Compound	Space group	System	Functional	Remark	Result
cubic Co-Ni-Al compound CoNiAl2	Fm-3m, No. 225	-	GAM	-	elastic stiffness coefficient c44 146.4 GPa; largest local magnetic moment (spin contribution) 0.736 Bohr magnetons; Poisson's ratio (Hill) 0.234; vL (polycrystal) 6.843 km/s; aggregate shear-wave velocity VS 4.032 km/s; Debye temperature ΘD from the average sound velocity 583.0 K
hexagonal FePtSi (iron platinum silicide)	P6_3/mmc, No. 194	in the unit cell of FeNiSi	PBEsol	-	elastic stiffness coefficient c44 98.99 GPa; largest local magnetic moment (spin contribution) 0.215 Bohr magnetons
rhombohedral Ag-Ni-Cu-Al compound AgNi3Cu3Al	R3m, No. 160	-	EAM (force field)	-	elastic stiffness coefficient c44 24.98 GPa; Poisson's ratio (Hill) 0.408; vL (polycrystal) 4.524 km/s; aggregate shear-wave velocity VS 1.780 km/s; Debye temperature ΘD from the average sound velocity 254.5 K
La3Co2NiSn3	P-62m	-	MACE-MPA-0 (machine-learned potential)	-	elastic stiffness coefficient c44 45.39 GPa; Poisson's ratio (Hill) 0.296; vL (polycrystal) 3.852 km/s; aggregate shear-wave velocity VS 2.074 km/s; Debye temperature ΘD from the average sound velocity 246.9 K
rhombohedral Sr-Mg-Ni-Sn compound SrMgNi4Sn2	R-3m, No. 166	-	SevenNet-l3i5 (machine-learned potential)	-	elastic stiffness coefficient c44 24.08 GPa; Poisson's ratio (Hill) 0.354; vL (polycrystal) 4.014 km/s; aggregate shear-wave velocity VS 1.908 km/s; Debye temperature ΘD from the average sound velocity 244.0 K
InGa5PSb5	P3m1	-	PET-OMat-S (machine-learned potential)	-	elastic stiffness coefficient c44 23.12 GPa; Poisson's ratio (Hill) 0.255; Vickers hardness (empirical model) 3.897 GPa; vL (polycrystal) 3.898 km/s; aggregate shear-wave velocity VS 2.234 km/s; Debye temperature ΘD from the average sound velocity 239.1 K
tetragonal Fe-Pd compound Fe3Pd5	P4/mmm, No. 123	-	MEAM (force field)	-	elastic stiffness coefficient c44 51.44 GPa; Poisson's ratio (Hill) 0.388; vL (polycrystal) 4.575 km/s; aggregate shear-wave velocity VS 1.960 km/s; Debye temperature ΘD from the average sound velocity 274.0 K
tetragonal Hg2STe	I-42d, No. 122	-	r2SCAN	-	elastic stiffness coefficient c44 21.96 GPa; Poisson's ratio (Hill) 0.367; vL (polycrystal) 2.961 km/s; aggregate shear-wave velocity VS 1.359 km/s; Debye temperature ΘD from the average sound velocity 145.8 K
tetragonal Sc-Pd-Hg compound Sc3Pd2Hg	P4/mmm, No. 123	-	PET-OMat-S (machine-learned potential)	-	elastic stiffness coefficient c44 40.83 GPa; Poisson's ratio (Hill) 0.365; vL (polycrystal) 4.126 km/s; aggregate shear-wave velocity VS 1.900 km/s; Debye temperature ΘD from the average sound velocity 237.0 K
tetragonal Ta-Al-Sn compound Ta4AlSn	I422, No. 97	-	MACE-MPA-0 (machine-learned potential)	-	elastic stiffness coefficient c44 85.02 GPa; Poisson's ratio (Hill) 0.366; vL (polycrystal) 4.993 km/s; aggregate shear-wave velocity VS 2.298 km/s; Debye temperature ΘD from the average sound velocity 291.1 K
tetragonal Ti-W-Co-Al compound Ti3WCoAl5	P4mm, No. 99	-	EAM (force field)	doubtful: it relaxed to a cell whose proportions differ from the given one's by over 8%	elastic stiffness coefficient c44 35.30 GPa; Poisson's ratio (Hill) 0.346; vL (polycrystal) 4.946 km/s; aggregate shear-wave velocity VS 2.402 km/s; Debye temperature ΘD from the average sound velocity 314.6 K
tetragonal Ta-W compound Ta5W2	I4/mmm, No. 139	-	PET-OMat-S (machine-learned potential)	-	elastic stiffness coefficient c44 58.32 GPa; Poisson's ratio (Hill) 0.377; vL (polycrystal) 4.072 km/s; aggregate shear-wave velocity VS 1.810 km/s; Debye temperature ΘD from the average sound velocity 233.9 K